Li substituting for Zn in Zn4TeSe3 (P-43m) (1 in 16) was studied in PW91 (remark: doubtful: it includes the strain energy of another functional's geometry), where its substitutional energy equals -0.03 eV.
Substitutional phosphorus on the silicon site (site 6 of 7) in ordered Ge₀.₁₂₅Si₀.₈₇₅ (R3m, No. 160) (1-in-28 replacement) was studied in DFT (LDA) (remark: doubtful: it includes the strain energy of another functional's geometry), where its substitutional energy equals 0.12 eV.
Within r²SCAN+rVV10, substitutional bismuth on the manganese site in H₂MnO₂ (C2/m, No. 12) (1-in-6 replacement) (remark: doubtful: it includes the strain energy of another functional's geometry) is found to have a substitutional energy of 3.53 eV.
Substitutional antimony on the tellurium site in rhombohedral GeTe (1-in-16 replacement) was studied in MACE-MPA-0 (machine-learned potential), where its substitutional energy equals 0.69 eV.
Substitutional tantalum on the zirconium site in ZrPtS₂Se₂ (P3m1, No. 156) (1-in-4 replacement) was studied in rev-vdW-DF2, where its substitutional energy equals 1.81 eV.
Within PET-OMat-S (machine-learned potential), substitutional aluminum on the germanium site in ordered PtPdGe₀.₅Si₁.₅ (Pm, No. 6) (1-in-4 replacement) is found to have a substitutional energy of -0.99 eV.
Within DFT (PBEsol), Cd substituting for In (site 2 of 2) in InGa2N3 (P3m1) (1 in 6) is found to have a substitutional energy of 1.86 eV.
Within rev-vdW-DF2, substitutional iron on the platinum site in TiPtS₂Se₂ (P3̄m1, No. 164) (1-in-4 replacement) is found to have a substitutional energy of 0.18 eV.
Substitutional oxygen on the nitrogen site (site 2 of 6) in In₃GaAl₂N₆ (P1, No. 1) (1-in-12 replacement) was studied in MACE-MPA-0 (machine-learned potential), where its substitutional energy equals -2.73 eV.
Within SevenNet-l3i5 (machine-learned potential), substitutional arsenic on the selenium site (site 2 of 2) in a sheet of Al₆Te₂SSe₃ (1-in-9 replacement) is found to have a substitutional energy of 1.24 eV.
Within PBE+D3(BJ), substitutional gold on the zinc site in BeZnO₂ (I4̄2d, No. 122) (1-in-10 replacement) (remark: doubtful: it includes the strain energy of another functional's geometry) is found to have a substitutional energy of 4.71 eV.
Within r²SCAN+rVV10, substitutional tantalum on the niobium site (next to 4 S and 2 Se) in NbWSSe₃ (Pmm2, No. 25) (1-in-4 replacement) (remark: doubtful: the cells may differ in a second way, such as a distortion that only some of them made, so their differences needn't come from the stated change) is found to have a substitutional energy of 0.09 eV.
Within DFT (PBE), substitutional arsenic on the oxygen site (site 1 of 5) in In₂PO₅ (P1̄, No. 2) (1-in-20 replacement) (remark: doubtful: it includes the strain energy of another functional's geometry) is found to have a substitutional energy of 5.83 eV.
Substitutional chlorine on the sulfur site (site 1 of 4) in ordered Ta₀.₇₅Nb₀.₂₅S₂ (Pmm2, No. 25) (1-in-16 replacement) was studied in PET-OMAD-S (machine-learned potential) (remark: doubtful: it includes the strain energy of another functional's geometry), where its substitutional energy equals -0.70 eV.
Within rev-vdW-DF2, Ta substituting for Mo (next to 6 Se) in MoSSe (P-6m2) (1 in 8) is found to have a substitutional energy of -0.07 eV.
Within r²SCAN+SOC, substitutional magnesium on the indium site in Ti₂InC MAX phase (1-in-8 replacement) (remark: doubtful: it includes the strain energy of another functional's geometry) is found to have a substitutional energy of 0.82 eV.